BaCa₇Mn₁₅BeP₁₆(101̄2) (space group P3m1) by r2SCAN => surface energy 1.07 J/m2
TlAgMgCdSe₄ (space group P4̄2c), NM calculation by r2SCAN => formation energy -0.67 eV/atom